First-principles data

At the DFT-r2SCAN level, CaNi<sub>12</sub>B<sub>6</sub> (space group R-3m, no. 166) shows a ΔE<sub>f</sub> of -0.36 eV per atom. At the DFT-r2SCAN level, CrMo(PO<sub>4</sub>)<sub>2</sub> (space group C2/m, no. 12) shows a ΔE<sub>f</sub> of -2.28 eV per atom. According to PBE+U, Mg3Ni4O8 (space group R-3m) has a ΔE<sub>f</sub> of -1.81 eV per atom. At the DFT-r2SCAN level, SrEuSiO4 (space group Cmcm) shows a ΔE<sub>f</sub> of -3.20 eV per atom.